DFT results

Formula & Symmetry & Functional & Formation energy [eV/atom] \\
\hline
VRb3Br3Cl2 & P63/mcm & r2SCAN+U & -1.79 \\
NiMn2Y2Si3 & P4/nmm & PBEsol & -0.71 \\
CrKI4 & R-3 & PBE & -0.65 \\
Mn4AsCl5 & P-1 & r2SCAN+U+rVV10 & -1.20 \\